Computed values

According to DFT (PBEsol), Ta substituting for Mo in ordered W$_{0.5}$Mo$_{0.5}$O$_{3}$ (No. 103) (sublattice concentration 1/4) has a calculated occupied-unoccupied gap of 0.000 eV and a calculated maximum gap around the Fermi energy of 0.245 eV. According to DFT (PBEsol), Cl substituting for N (next to 2 Hf, 1 Ti and 3 Zr) in ordered Hf$_{0.25}$Zr$_{0.5}$Ti$_{0.25}$N (No. 10) (sublattice concentration 1/16) has a unit-cell edge length a of 5.501 Å, a cell length b of 3.191 Å, a cell length c of 5.524 Å, an average bond length at the dopant site (6 nearest neighbors) of 2.463 Å and a relative change in volume per atom of 3.083 %. At the SevenNet-l3i5 (machine-learned potential) level, NiIn$_{2}$ (No. 140) shows a wavenumber of the lowest-lying optical phonon at the Brillouin zone centre (negative if imaginary) of 77.47 cm^-1. At the DFT (PBE) level, the (0001) surface of Lu (lutetium) (No. 194) (d$_{slab}$ = 16.1 Å) shows an electronic density of states near the Fermi level (within about 0.2 eV) of 1.998 states/eV per atom. According to r2SCAN meta-GGA, Pb$_{7}$S$_{6}$Se (No. 166) has a unit-cell edge length a of 4.246 Å and a cell length c of 72.76 Å. According to DFT (PBEsol), InGaScAlO$_{6}$ (No. 8) has a bulk modulus B of 151 GPa. At the r2SCAN meta-GGA level, ordered Ta$_{0.2}$Nb$_{0.8}$N (No. 187) shows a unit-cell edge length a of 2.950 Å and a cell length c of 14.39 Å. According to DFT (PBE), the (0 1 0) surface of BiSb (bismuth antimonide) (No. 11) (d$_{slab}$ = 11.2 Å) has an E$_{vac}$ − E$_{VBM}$ of 4.46 eV.